Calculated properties

According to ωB97M-V/SMD//B3LYP-D4, the aqueous cleavage of the Si-Ge bond of Si(OH)2-Ge on an edge of a ten-atom cage cut from silicon and capped with H, as on a (100) face, with Si elsewhere (a cluster model of SiGe) by OH⁻ (explicit solvation by 3 further H2O, 1 mol dm⁻³ etchant, by an associative mechanism) (remark: this method missed its lab check) has a Gibbs energy of the reactant complex relative to the separated reactants (25 °C) of -25.1 kJ/mol, a Gibbs energy of the first transition state relative to the separated reactants (Si-O forms, 25 °C) of 35.2 kJ/mol, a Gibbs energy of the first intermediate relative to the separated reactants (adduct, 25 °C) of -11.2 kJ/mol, a Gibbs energy of the second intermediate relative to the separated reactants (with the bond broken and a new group on the center, 25 °C) of -60.1 kJ/mol, a Gibbs energy of the third transition state relative to the separated reactants (H transfer, 25 °C) of -29.8 kJ/mol and a Gibbs energy of the product complex relative to the separated reactants (25 °C) of -95.5 kJ/mol.

According to DLPNO-CCSD(T)/CBS//B3LYP-D4 plus ωB97M-V/SMD solvation, H2O attack and B-N bond breaking in B(OH)₂-NHBH₂ (cluster representing boron nitride), in water (3 additional explicit water molecules, pure water, associative mechanism) (remark: this method missed its lab check; a structure keeps a stray imaginary mode) has a Gibbs energy of the first intermediate relative to the separated reactants (adduct, 25 °C) of 46.9 kJ/mol.

At the r2SCAN+rVV10//rev-vdW-DF2 level, the reaction SiH2I2* → SiH2I* + I* on Si-terminated Mo5Si3(110) (remark: not checked against measurements) shows a reaction energy (each species adsorbed separately) of -0.95 eV.

According to rev-vdW-DF2, the band of the antisymmetric Hf-Cl stretch of Cl bonded to Hf (one mode per cell) at the reacting site after the step Zn-O-H* + HfCl4 → Zn-O-HfCl3* + HCl (earlier: ZnMe2 binds at O-H and loses Me as CH4, then H2O replaces the grafted group's Me with OH, releasing CH4) on low-cristobalite SiO₂(101) (single-silanol coverage: 4.9 nm⁻²) (lateral cell size 1.6 nm²) (remark: not checked against measurements; the product may have lower forms; less sure, as it couples to atoms that were held) has an infrared intensity (per cell, field normal to the surface) of 52 km/mol.

At the harmonic transition-state theory on RPBE//rev-vdW-DF2 level, the reaction Ti(N(CH3)2)3(Cp)* → Ti(CH3NCH2)(N(CH3)2)2(Cp)* + H* on Si-terminated C54-TiSi2(111) precovered with 13.2 H per nm² (simulation cell of 1.82 nm² in the surface plane) (remark: the layer has a lower arrangement that the search missed; the surface itself rearranges; counts from the reactant's rearranged layer; the top may be too high, as its layer is in a higher form than the reactant's; the search may have missed a lower arrangement of the layer; may include a further rebuilding of the surface; no saddle, and the path may rise further; may be too fast, as any rise to the separated fragments isn't counted) shows a log10 of the reaction probability per collision from the gas (300 °C, if the layer doesn't block it) of -23.0.

At the G0W0@ωB97X-D3(BJ)//ωB97X-D3(BJ) level, gaseous Mo(iPrCp) (name: (isopropylcyclopentadienyl)molybdenum) (remark: not checked against measurements) shows a binding energy of occupied level 7 (counted from the highest, with levels of like energy grouped) of 9.2 eV, a binding energy of occupied level 8 (counted from the highest, with levels of like energy grouped) of 9.5 eV, a binding energy of occupied level 9 (counted from the highest, with levels of like energy grouped) of 11.7 eV, a binding energy of occupied level 10 (counted from the highest, with levels of like energy grouped) of 11.7 eV, a binding energy of occupied level 11 (counted from the highest, with levels of like energy grouped) of 12.0 eV and a binding energy of occupied level 12 (counted from the highest, with levels of like energy grouped) of 12.9 eV.

At the rev-vdW-DF2 level, inward hydrogen diffusion at Mo₃Si(110) (Si-terminated) (1.5 H nm⁻², initial state: lowest-energy site ≤ 2.15 Å deep, final state: lowest-energy site 2.15–4.3 Å deep) (remark: not checked against measurements; not the effective barrier, as the route passes a lower minimum that would trap the atom) shows an energy of the saddle point relative to the starting site (without zero-point energy) of 0.62 eV.

According to r2SCAN + T-matrix and Boltzmann transport, Fe on In's site in bixbyite In2O3 (Ia-3) (S6-symmetric In site, charge +1, 4 unpaired electrons, no free-carrier scattering, 1e20 defects/cm³, 300 K, relaxation-time approximation) (remark: this method missed its lab check on dopants that give free carriers; the defect's scattering is probably a little low; leaves out scattering by the defect's spin or reorientation; the change in the bonds probably reaches beyond the atoms calculated) has a phonon frequency (below which 50% of the heat is carried) of 1.4 THz and a phonon mean free path (below which 50% of the heat is carried) of 130 nm.

According to r2SCAN+rVV10, the reaction Hf-N + H2 → Hf-H + H-N of one molecule with one Hf-N bond in amorphous Hf₂Si₂O₅N₂ network (one bond chosen as representative, 2.41 Å long, coordination 5 O + 3 N at the attacked Hf and 2 Si + 2 Hf at the leaving N, angles to the bond at that N 90°, 97°, 129°) (remark: barely checked against measurements; a learned potential made the glass; other bonds change too; probably about 0.2 eV too low, to judge by coupled cluster on molecules; the search is unsure in glasses with a metal; the attacked bond doesn't fully break; the product is barely a minimum) has a transition-state energy (relative to the free gas and the empty glass) of 2.38 eV and an activation barrier (from the molecule's lowest state beside the bond) of 1.94 eV.

According to r2SCAN+rVV10 on rev-vdW-DF2 geometries, an ordered monolayer of the thiol C11H24OS (R-SH → RS* + ½ H2, R = 11-hydroxyundecyl) on (111) face of bare iridium (1-molecule cell, 3.93 molecules/nm²) (remark: not checked against measurements) has a work function of the uncoated surface of 5.63 eV.

According to RPBE//r2SCAN+rVV10, bare RuAl(110) following nitrogen adsorption, 8.0 × 10¹⁴ cm⁻² N added (lateral cell area of 1.00 nm²) (remark: a rebuilt layer, which a real surface needn't reach; r2SCAN+rVV10 missed its lab check on level shifts; r2SCAN+rVV10's magnetism here may be an artefact) has a work function of 4.51 eV and a change in work function from the unmodified surface of -0.08 eV.

According to HSE, Cr on Al's site in zinc-blende AlAs (F-43m) (in its lowest form at each charge) (remark: not checked against measurements) has a relaxation volume (charge +1, Fermi level at the valence band top) of 0.5 Å³, a relaxation volume (charge +1, Fermi level at the conduction band bottom) of -3.0 Å³, a slope of the formation energy with tensile biaxial strain in the (001) plane (charge +1, Fermi level at the valence band top) of -2 meV/% and a slope of the formation energy with tensile strain under uniaxial stress along [110] (charge +1, Fermi level at the valence band top) of -1 meV/%.

At the r2SCAN+rVV10//rev-vdW-DF2 level, the reaction Al(CH3CH(CH2)CH3)3* → Al(CH3CH(CH2)CH3)2* + CH3CH(CH2)CH3* on Al/Cu-terminated θ-CuAl2(101) (remark: this method puts whole depositions too far uphill) shows a reaction energy (each species adsorbed separately) of -0.83 eV.

According to r2SCAN + harmonic transition-state theory, a Si dangling bond (backed by three Si, a centre of the Pb family) near the interface of SiO₂ on (001)-oriented Si (0.9 Å into the Si from interface 1, total charge 0, reaction: Si-H + H2O → Si-OH + H2) (remark: one path at one site in one model; the reactants have a lower arrangement; only H's modes are counted; no tunnelling; not checked against measurements) has a kinetic isotope effect on the forward rate, hydrogen over deuterium (at 125 °C) of 4.1 and a kinetic isotope effect on the forward rate, hydrogen over deuterium (at 400 °C) of 2.5.

At the rev-vdW-DF2//r2SCAN+rVV10 level, the etch step *Ge + *OH + HCl(g) → *Ge-Cl + H2O(g) (HCl turning OH into H2O; once the site has reacted with 1 HCl) on bare rutile GeO2(110) (1.07 nm² cell) (remark: not checked against measurements; sensitive to the slab's thickness) shows an adsorption energy before reaction (negative if bound) of -0.50 eV, a reaction energy (from the separated reactants to the separated products) of 1.46 eV, a reaction energy (from the separated reactants to the separated products, at the best site found) of 0.57 eV and a reaction energy (from the separated reactants to the adsorbed products, before desorption) of -0.54 eV.

At the ωB97M-V//ωB97X-D3(BJ) level, the gas-phase abstraction Ir(EtCp)(CO)2 + H → Ir(cyclo[C(CHCH3)CHCHCHCH])(CO)2 + H2 (remark: this method missed its lab check on activation energies) shows an activation enthalpy at 298 K (from separated reactants, doublet path) of 23.9 kJ/mol.